According to DFT-PBEsol, KAg3S2 (R-3m) has an energy of formation of -0.25 eV/atom. According to PET-OMAD-S (machine-learned potential), HgMg4S2Te3 (R3m) has an energy of formation of -0.86 eV/atom. At the PET-OMAD-S (machine-learned potential) level, Pb4SSeTe2 (Fmmm) shows an energy of formation of -0.43 eV/atom. At the DFT-r2SCAN level, Y4SiPTeSe (Imma) (ordered, space group C2/m, 50% unlike pairs) shows an energy of formation of -1.68 eV/atom. According to DFT (LDA), Rh3In4 (R-3m) has an energy of formation of -0.42 eV/atom. At the SOGGA level, Au4S3 (I41/amd) (remark: doubtful: it includes the strain energy of another functional's geometry) shows an energy of formation of 0.09 eV/atom. At the TPSS level, Ca8Ir (Fm-3m) (remark: doubtful: it includes the strain energy of another functional's geometry) shows an energy of formation of -0.10 eV/atom. At the DFT-PBEsol level, Ca2ScIn3O8 (Cm) shows an energy of formation of -2.40 eV/atom.